First-principles data

crystal  symmetry  system  functional  remark  E_f [eV]
SnCr4Se8  R-3m, No. 166  neutral chromium-site vacancy (V_Cr) (site 1 of 2), 26-atom cell, from the pure elements  r2SCAN meta-GGA  doubtful: it includes the strain energy of another functional's geometry  2.1
AlNiHf4  P4/mcc, No. 124  neutral hafnium-site vacancy (V_Hf), 24-atom cell, from the pure elements  r2SCAN meta-GGA  -  2.7
PtMgLiSb  F-43m, No. 216  neutral magnesium-on-lithium antisite defect (Mg_Li), 32-atom cell, from the pure elements  DFT (PBEsol)  -  1.6
ordered Ga0.5Al0.5N  P4/nmm, No. 129  neutral hydrogen interstitial defect (H_i), 32-atom cell, from the pure elements  r2SCAN meta-GGA  -  3.5